- FeSeCl8 in Cm: r2SCAN+rVV10 magnetic moment per atom 0.00 μB per atom
- orthorhombic Cr1 I1 Se1 in Pmmn: r²SCAN (remark: the magnetic order is undecided) magnetic moment per atom 1.00 μB per atom
- rhombohedral Ir3Te8: r²SCAN magnetic moment per atom 0.00 μB per atom
- triclinic As6 Ca3 Mn6 Ni1 in P1: r2SCAN+rVV10 magnetic moment per atom 0.00 μB per atom
- cubic Co1 Lu1 Sb1 in F-43m: r²SCAN magnetic moment per atom 0.00 μB per atom
- NaPb2PdF11 in C2/m: r²SCAN magnetic moment per atom 0.00 μB per atom
- cotunnite-type ZrO2 in Pnma: r2SCAN+rVV10 magnetic moment per atom 0.00 μB per atom
- rhombohedral Co3 O12 Sr3 Te2 in R3: r2SCAN+U magnetic moment per atom 0.00 μB per atom